First-principles data

DFT-r2SCAN gives O interstitial at the asymmetric 22° (10 9̄ 1̄ 7)/(5 1̄1 6 7) grain boundary in hcp Ru (site ranked 100 of 136 by stability with a machine-learned interatomic potential (1 = most stable), 0.84 solute atoms/nm²) (remark: not checked against measurements) a segregation energy, E_seg = E(segregated) − E(most stable site in bulk Ru) of -0.57 eV.